Calculated properties

When GdOH (space group R-3m) (+3% biaxial strain in the (0001) plane) is calculated with mTASK, the highest spin moment of any atom is 6.778 μB.

When CuGaOS (space group No. 14) is calculated with DFT-r2SCAN, the heat of formation is -1.09 eV/atom.

We ran SevenNet-0 (machine-learned potential) on Ir5Ru7 (space group No. 156) and found that its lowest zone-centre optic mode frequency (negative when imaginary) is 20.78 1/cm.

We ran PET-OMAD-S (machine-learned potential) on Mg2Ti4CN (space group No. 164) (remark: without LO-TO splitting) and found that its top zone-centre optical mode is 681 1/cm.